formula  symmetry  case  experiment  method  result
CuAlF4  P21/c  -  -  r2SCAN  mass density 3.71 g/cm^3; energy relative to the most stable decomposition products 125 meV/atom; E_coh 4.75 eV/atom
NaDyTi2O6  Pmn21  ion: H, by: interstitial, directions: 3  -  a search for hops corrected in HSE06 (with a learned potential, which alone relaxed some or all structures)  HSE06-calculated migration energy Em for 3D diffusion of H_i 0.71 eV
vanadium(IV) sulfide (VS2)  P-62c  -  -  r2SCAN+rVV10  energy barrier for interlayer sliding 0.17 meV Å⁻²; interlayer slip barrier (harder-to-shear interface if there are two) 0.17 meV Å⁻²
ZnSc4N3  P63/mmc  -  -  r2SCAN  mass density 4.39 g/cm^3; energy relative to the most stable decomposition products 68 meV/atom; E_coh 5.66 eV/atom; Fermi-level density of states 0.38 per eV per atom
Sc2BiO  P4/nmm  -  -  r2SCAN  specific surface energy of the easiest face in its most favourable termination 0.53 J/m2; Φ (lowest-energy face, lowest-energy termination) 3.23 eV
wolframite-type gallium orthotantalate  P2/c  -  -  HSE06  net spin moment 0.00 μ_B/atom
Ba6Mo5O20(BO3)  P-1  -  -  r2SCAN+U  shear modulus μ 22 GPa; modulus of elasticity 58 GPa
ScTi6Ru7  R-3  (13-41) surface  -  r2SCAN  surface formation energy 2.97 J/m2
germanium oxide (GeO2)  C2/c  -  GeO2 (phase not stated): formation enthalpy = -580 kJ/mol, or -2.004 eV/atom (298 K)  r2SCAN  ΔHf -1.76 eV/atom
Na4Ag2VCl8  I4/mmm  -  -  r2SCAN+rVV10  V/N 22.2 A^3/atom
ThHfO4  C2/c  -  -  G0W0 from r2SCAN, before the exciton  theoretical G0W0 band gap without excitonic effects 7.09 eV
zinc-blende GaAs  F-43m  -  electronic permittivity = 10.89 (listed as refractive index squared)  r2SCAN  ion-clamped dielectric constant (r²SCAN) 11.67
Ca8Ga12O25(O2)  Cmm2  (130)-oriented surface  -  r2SCAN  surface formation energy 1.22 J/m2
RbMoO3  Pm-3m  -  -  r2SCAN+rVV10  V/N 12.4 A^3/atom
K4BaY6S12  C2/m  -  -  HSE06  theoretical Eg (with SOC) 3.20 eV
TlRh2O4  R-3m  non-spin-polarized  -  r2SCAN  mass density 7.51 g/cm^3; E_coh 4.36 eV/atom; Fermi-level density of states 0.389 per eV per atom